compound; symmetry; system; theory; formation enthalpy [eV atom⁻¹]
Cu₄MgY; P6₃mc; -; DFT-r2SCAN; -0.23
Ga₂CuAsSe₂; I4̄m2; -; DFT-r2SCAN; -0.52
Ga₃O₂N; Cmce; -; DFT-r2SCAN; -1.34
tetragonal inverse Heusler GaFeMn₂; -; -; DFT-r2SCAN; -0.12
ordered CoI₀.₅Br₁.₅; C2; -; r2SCAN+U; -0.59
PO₂; R3m; -; r2SCAN+rVV10; -1.93
Bi₅MnLaCa₃; C2/m; -; DFT-r2SCAN; -0.67
Ga₃Cd₂P₃Se₂; Imm2; no spin; r2SCAN+rVV10; -0.55
SnIn₂Ti; I4/mmm; -; DFT-r2SCAN; -0.05
AgCaSe₂; C2/m; -; DFT-r2SCAN; -1.12
CuPtS2; P-4m2; -; r2SCAN+rVV10; -0.38
TaAl₂O₅; P3; -; DFT-r2SCAN; -3.10
GaBi₃Se₆; P3m1; -; r2SCAN+rVV10; -0.45
Pd₆Ni₂Te; C2/m; -; DFT-r2SCAN; -0.08
Cs₂VO₉S₂; Cc; -; r2SCAN+U+rVV10; -2.03
V₈La₄SrLi₆O₂₄; P2; -; DFT-r2SCAN; -2.86